Calculations on the band of the antisymmetric N-H stretch of weakly hydrogen-bonded NH2 bonded to Si (one mode per cell) at the reacting site after the step N-H* + Si(nPr)(OMe)3 → N-Si(nPr)(OMe)2* + MeOH on β-Si3N4(0001) functionalized with NH2 at 6.0/nm² and NH at 6.0/nm² (cell covering 1.5 square nanometres) with r2SCAN+rVV10 (remark: such values missed their lab check in r2SCAN+rVV10; the product may have lower forms) yield a harmonic wavenumber of 3594 cm-1 and a harmonic wavenumber with D in place of H of 2650 cm-1.
With r2SCAN+rVV10, we obtain for a gain peak (mostly the umbrella of CH3 bonded to three Ru) in the infrared difference spectrum (after less before, reacting groups only, field normal to the surface, 20 cm-1 line width) of the step AlMe2* → AlMe* + Me* (earlier: AlMe3 monomer dissociates at its bond to Me) on pristine Ru(0001) (cell covering 1.0 square nanometres) (remark: such values missed their lab check in r2SCAN+rVV10; one Me had left the Al atom beforehand, which the equation doesn't show; other bonds also changed, which the equation doesn't show; the product may have lower forms) a harmonic wavenumber of 1172 cm-1.
With DFT (PBEsol), we obtain for the band of the Si-O stretch of OH bonded to Si (mixed with the bend of OH bonded to Si; the highest in wavenumber of 3 such; one mode per cell) at the reacting site after the step O-SiHCl2* + H2O → O-SiHCl(OH)* + HCl (earlier: SiHCl3 binds at O-H and loses Cl as HCl) on amorphous SiO2 with a surface OH density of 4.1 nm⁻² (cell covering 1.5 square nanometres) (remark: such values missed their lab check in r2SCAN+rVV10; one small patch, and a learned potential made the glass; the product may have lower forms) a harmonic wavenumber of 1031 cm-1.
Calculations on the band of the C-C stretch of CH3 bonded to C (mixed with the C-C stretch of CH bonded to two C; the higher in wavenumber of 2 such; 2 modes per cell) at the reacting site after the step Si-H* + Ir(acac)3 → Si-Ir(acac)2* + Hacac on H-passivated Si(100)-2×1 surface made up of H–Si–Si–H dimers (cell covering 1.2 square nanometres) with rev-vdW-DF2 (remark: the product may have lower forms) yield a harmonic wavenumber (intensity-weighted mean) of 1261 cm-1.
Calculations on the calcium-beryllium pair (Ca_Ga–Be_i) in hexagonal gallium nitride (charge +1, C1 but nearly Cs symmetry, further mode above the host's phonon bands: the 2nd highest of 2, largest on an N with 3 Ga and 1 Ca as neighbours) with DFT (r2SCAN) (remark: further local modes may be missing) yield a harmonic wavenumber of 758 cm-1.
Calculations on the band of the rock of CH2 bonded to two C (mixed with the rock of CH3 bonded to C; one mode per cell) at the reacting site after the step O-H* + Ru(EtCp)(dmpd) → O-Ru(EtCp)* + Hdmpd (dmpd = 2,4-dimethylpentadienyl) on hydroxylated m-HfO2(-111) (2.3 terminal OH and 2.3 μ-OH per nm²) (cell covering 1.3 square nanometres) with DFT (PBEsol) (remark: such values missed their lab check in r2SCAN+rVV10; the product may have lower forms) yield a harmonic wavenumber of 759 cm-1.
With r2SCAN+rVV10, we obtain for the band of the C-O stretch of CO bonded to Ru (the lower in wavenumber of 2 such; one mode per cell) at the reacting site after the step Ru(chd)(CO)3 → Ru(chd)(CO)2* + CO (chd = 1,3-cyclohexadiene) on hydroxylated α-Al2O3(0001) (15.3 bridging OH/nm²) (cell covering 1.4 square nanometres) (remark: such values missed their lab check in r2SCAN+rVV10; the product may have lower forms) a harmonic wavenumber of 1966 cm-1 and a harmonic wavenumber with D in place of H of 1965 cm-1.
Calculations on the band of the symmetric C-H stretch of CH2 bonded to C and Zn (one mode per cell) at the reacting site after the step O-H* + ZnEt2 → O-ZnEt* + C2H6 on amorphous InGaZnO4 with a surface OH density of 6.9 nm⁻² (cell covering 1.2 square nanometres) with r2SCAN+rVV10 (remark: such values missed their lab check in r2SCAN+rVV10; one small patch, and a learned potential made the glass; noisy force constants; the product may have lower forms) yield a harmonic wavenumber of 3020 cm-1, an anharmonic wavenumber (Morse estimate) of 2888 cm-1 and a harmonic wavenumber with D in place of H of 2194 cm-1.
Calculations on the band of the Ir-F stretch of F bonded to Ir (mixed with the skeletal bend at B bonded to two F and Ir; one mode per cell) at the reacting site before the step F* + BF2* → BF3 (earlier: BF3 dissociates at its bond to F) on pristine Ir(111) (cell covering 1.0 square nanometres) with r2SCAN+rVV10 (remark: such values missed their lab check in r2SCAN+rVV10) yield a harmonic wavenumber of 533 cm-1.
With PBEsol at r2SCAN's lattice, we obtain for the carbon-oxygen pair (C_i–O_i) in 4H-silicon carbide (P63mc, No. 186) (4H polytype, charge -2, C1 symmetry, local vibrational mode: the 2nd highest of 4 found about its light atoms) a harmonic wavenumber of 1091 cm-1.
With PBEsol at r2SCAN's lattice, we obtain for the nitrogen-vacancy pair (N_O–v_Sc) in cubic scandium oxide (Ia-3, No. 206) (charge -3, C1 symmetry, local vibrational mode: the only one found about its light atoms, mainly a stretch of Sc-N) (remark: its lab check passed, but had no case like this; the defect has a further local mode, which wasn't calculated; may lie within the host's longitudinal optical band) a harmonic wavenumber of 696 cm-1.